Computed values

MgPtCuAl (#216) by r2SCAN meta-GGA -> ε2 at 0.5 eV excluding the intraband (Drude) term 40, ε2 at 0.75 eV excluding the intraband (Drude) term 33, ε2 at 1 eV excluding the intraband (Drude) term 18, ε2 at 1.25 eV excluding the intraband (Drude) term 7.0, ε2 at 1.5 eV excluding the intraband (Drude) term 4.1, ε2 at 2 eV excluding the intraband (Drude) term 4.2
Sc4CN (P2/m) by r2SCAN meta-GGA -> ε2 at 3 eV excluding the intraband (Drude) term 6.3, ε2 at 5 eV excluding the intraband (Drude) term 7.8
Y3MgN (#65) by r2SCAN meta-GGA -> ε2 at 0.5 eV excluding the intraband (Drude) term 37, ε2 at 0.75 eV excluding the intraband (Drude) term 31, ε2 at 1 eV excluding the intraband (Drude) term 23, ε2 at 1.25 eV excluding the intraband (Drude) term 17, ε2 at 1.5 eV excluding the intraband (Drude) term 14, ε2 at 2 eV excluding the intraband (Drude) term 16
ScAuIn (#194) by r2SCAN meta-GGA -> ε2 at 3 eV excluding the intraband (Drude) term 12, ε2 at 5 eV excluding the intraband (Drude) term 7.4
Ga2Sn (#194) by r2SCAN meta-GGA -> ε2 at 3 eV excluding the intraband (Drude) term 4.1, ε2 at 5 eV excluding the intraband (Drude) term 0.96
Nb4CoNi (#97) by r2SCAN meta-GGA -> ε2 at 0.5 eV excluding the intraband (Drude) term 108, ε2 at 0.75 eV excluding the intraband (Drude) term 74, ε2 at 1 eV excluding the intraband (Drude) term 63, ε2 at 1.25 eV excluding the intraband (Drude) term 47, ε2 at 1.5 eV excluding the intraband (Drude) term 44, ε2 at 2 eV excluding the intraband (Drude) term 29
Y2MgAg6 (#12) by r2SCAN meta-GGA -> ε2 at 0.5 eV excluding the intraband (Drude) term 58, ε2 at 0.75 eV excluding the intraband (Drude) term 44, ε2 at 1 eV excluding the intraband (Drude) term 30, ε2 at 1.25 eV excluding the intraband (Drude) term 19, ε2 at 1.5 eV excluding the intraband (Drude) term 14, ε2 at 2 eV excluding the intraband (Drude) term 13
Pd3Au2In3 (P63/mcm) by r2SCAN meta-GGA -> ε2 at 0.5 eV excluding the intraband (Drude) term 127, ε2 at 0.75 eV excluding the intraband (Drude) term 61, ε2 at 1 eV excluding the intraband (Drude) term 26, ε2 at 1.25 eV excluding the intraband (Drude) term 21, ε2 at 1.5 eV excluding the intraband (Drude) term 15, ε2 at 2 eV excluding the intraband (Drude) term 9.7
Sc5In2 (R-3m) by r2SCAN meta-GGA -> ε2 at 3 eV excluding the intraband (Drude) term 11, ε2 at 5 eV excluding the intraband (Drude) term 7.5
ThAuSi (#187) by r2SCAN meta-GGA -> ε2 at 0.5 eV excluding the intraband (Drude) term 6.6, ε2 at 0.75 eV excluding the intraband (Drude) term 13, ε2 at 1 eV excluding the intraband (Drude) term 22, ε2 at 1.25 eV excluding the intraband (Drude) term 30, ε2 at 1.5 eV excluding the intraband (Drude) term 16, ε2 at 2 eV excluding the intraband (Drude) term 15
TmNi2P2 (#139) by r2SCAN meta-GGA -> ε2 at 3 eV excluding the intraband (Drude) term 13, ε2 at 5 eV excluding the intraband (Drude) term 8.0
SrRh12B6 (#166) by r2SCAN meta-GGA -> ε2 at 3 eV excluding the intraband (Drude) term 14, ε2 at 5 eV excluding the intraband (Drude) term 8.0
RhPdCuGe (F-43m) by r2SCAN meta-GGA -> ε2 at 0.5 eV excluding the intraband (Drude) term 35, ε2 at 0.75 eV excluding the intraband (Drude) term 23, ε2 at 1 eV excluding the intraband (Drude) term 17, ε2 at 1.25 eV excluding the intraband (Drude) term 19, ε2 at 1.5 eV excluding the intraband (Drude) term 16, ε2 at 2 eV excluding the intraband (Drude) term 16
Ag4SbS4 (#63) by r2SCAN meta-GGA -> ε2 at 0.5 eV excluding the intraband (Drude) term 0.45, ε2 at 0.75 eV excluding the intraband (Drude) term 3.8, ε2 at 1 eV excluding the intraband (Drude) term 4.3, ε2 at 1.25 eV excluding the intraband (Drude) term 3.9, ε2 at 1.5 eV excluding the intraband (Drude) term 2.2, ε2 at 2 eV excluding the intraband (Drude) term 2.5
YMg6Ag6 (#71) by r2SCAN meta-GGA -> ε2 at 0.5 eV excluding the intraband (Drude) term 153, ε2 at 0.75 eV excluding the intraband (Drude) term 74, ε2 at 1 eV excluding the intraband (Drude) term 34, ε2 at 1.25 eV excluding the intraband (Drude) term 18, ε2 at 1.5 eV excluding the intraband (Drude) term 12, ε2 at 2 eV excluding the intraband (Drude) term 6.9
ZrNiIn2 (#63) by r2SCAN meta-GGA -> ε2 at 0.5 eV excluding the intraband (Drude) term 42, ε2 at 0.75 eV excluding the intraband (Drude) term 44, ε2 at 1 eV excluding the intraband (Drude) term 39, ε2 at 1.25 eV excluding the intraband (Drude) term 34, ε2 at 1.5 eV excluding the intraband (Drude) term 26, ε2 at 2 eV excluding the intraband (Drude) term 20
Sr2MgZn3Sn4 (#115) by r2SCAN meta-GGA -> ε2 at 3 eV excluding the intraband (Drude) term 20, ε2 at 5 eV excluding the intraband (Drude) term 5.0
Nb6RhZn (#139) by r2SCAN meta-GGA -> ε2 at 0.5 eV excluding the intraband (Drude) term 152, ε2 at 0.75 eV excluding the intraband (Drude) term 78, ε2 at 1 eV excluding the intraband (Drude) term 57, ε2 at 1.25 eV excluding the intraband (Drude) term 42, ε2 at 1.5 eV excluding the intraband (Drude) term 31, ε2 at 2 eV excluding the intraband (Drude) term 29
AgCu2MnS4 (#121) by r2SCAN meta-GGA -> ε2 at 0.5 eV excluding the intraband (Drude) term 48, ε2 at 0.75 eV excluding the intraband (Drude) term 21, ε2 at 1 eV excluding the intraband (Drude) term 9.9, ε2 at 1.25 eV excluding the intraband (Drude) term 5.3, ε2 at 1.5 eV excluding the intraband (Drude) term 2.8, ε2 at 2 eV excluding the intraband (Drude) term 2.0
CaAg4Zn2Al (R-3m) by r2SCAN meta-GGA -> ε2 at 3 eV excluding the intraband (Drude) term 9.6, ε2 at 5 eV excluding the intraband (Drude) term 3.3
Sc2NiSi3 (Fmmm) by r2SCAN meta-GGA -> ε2 at 0.5 eV excluding the intraband (Drude) term 37, ε2 at 0.75 eV excluding the intraband (Drude) term 26, ε2 at 1 eV excluding the intraband (Drude) term 16, ε2 at 1.25 eV excluding the intraband (Drude) term 17, ε2 at 1.5 eV excluding the intraband (Drude) term 19, ε2 at 2 eV excluding the intraband (Drude) term 19
ordered Ta2.5Nb0.5C2 (#12) by r2SCAN meta-GGA -> ε2 at 3 eV excluding the intraband (Drude) term 17, ε2 at 5 eV excluding the intraband (Drude) term 11
Heusler CuAuZn2 by r2SCAN meta-GGA -> ε2 at 3 eV excluding the intraband (Drude) term 12, ε2 at 5 eV excluding the intraband (Drude) term 3.8
Y4Pd6Pt7 (Im-3m) by r2SCAN meta-GGA -> ε2 at 0.5 eV excluding the intraband (Drude) term 23, ε2 at 0.75 eV excluding the intraband (Drude) term 24, ε2 at 1 eV excluding the intraband (Drude) term 26, ε2 at 1.25 eV excluding the intraband (Drude) term 27, ε2 at 1.5 eV excluding the intraband (Drude) term 31, ε2 at 2 eV excluding the intraband (Drude) term 26
TaCoNiRh (#47) by r2SCAN meta-GGA -> ε2 at 0.5 eV excluding the intraband (Drude) term 20, ε2 at 0.75 eV excluding the intraband (Drude) term 22, ε2 at 1 eV excluding the intraband (Drude) term 23, ε2 at 1.25 eV excluding the intraband (Drude) term 28, ε2 at 1.5 eV excluding the intraband (Drude) term 33, ε2 at 2 eV excluding the intraband (Drude) term 51
La2Ag2Sn (#127) by r2SCAN meta-GGA -> ε2 at 3 eV excluding the intraband (Drude) term 11, ε2 at 5 eV excluding the intraband (Drude) term 5.0
Sc3PtAuIn3 (#174) by r2SCAN meta-GGA -> ε2 at 3 eV excluding the intraband (Drude) term 14, ε2 at 5 eV excluding the intraband (Drude) term 7.8
CdP3 (#59) by r2SCAN meta-GGA -> ε2 at 0.5 eV excluding the intraband (Drude) term 0.00, ε2 at 0.75 eV excluding the intraband (Drude) term 0.28, ε2 at 1 eV excluding the intraband (Drude) term 0.71, ε2 at 1.25 eV excluding the intraband (Drude) term 0.79, ε2 at 1.5 eV excluding the intraband (Drude) term 0.93, ε2 at 2 eV excluding the intraband (Drude) term 1.3
Ca2Zn2In (#65) by r2SCAN meta-GGA -> ε2 at 3 eV excluding the intraband (Drude) term 11, ε2 at 5 eV excluding the intraband (Drude) term 3.8
Th3Tl5 (Cmcm) by r2SCAN meta-GGA -> ε2 at 3 eV excluding the intraband (Drude) term 13, ε2 at 5 eV excluding the intraband (Drude) term 10
Sr6Rh2Ag (#162) by r2SCAN meta-GGA -> ε2 at 0.5 eV excluding the intraband (Drude) term 34, ε2 at 0.75 eV excluding the intraband (Drude) term 32, ε2 at 1 eV excluding the intraband (Drude) term 32, ε2 at 1.25 eV excluding the intraband (Drude) term 19, ε2 at 1.5 eV excluding the intraband (Drude) term 15, ε2 at 2 eV excluding the intraband (Drude) term 9.7
Ba2Ag5Au12 (#166) by r2SCAN meta-GGA -> ε2 at 0.5 eV excluding the intraband (Drude) term 117, ε2 at 0.75 eV excluding the intraband (Drude) term 51, ε2 at 1 eV excluding the intraband (Drude) term 27, ε2 at 1.25 eV excluding the intraband (Drude) term 20, ε2 at 1.5 eV excluding the intraband (Drude) term 17, ε2 at 2 eV excluding the intraband (Drude) term 9.8